DFT results

tetragonal AlAg₄ (space group I4/m) / SevenNet-l3i5 (machine-learned potential) / bulk modulus B0 91 GPa
orthorhombic PbGa₃Zn₆Sr₃Ge₂ (space group Fmm2) / PET-OMAD-S (machine-learned potential) / bulk modulus B0 55 GPa
TiNb2As (space group I-4) / SevenNet-l3i5 (machine-learned potential) / bulk modulus B0 146 GPa
trigonal Rh₂LaO₆ (space group P3̄1m) / MACE-MPA-0 (machine-learned potential) / bulk modulus B0 133 GPa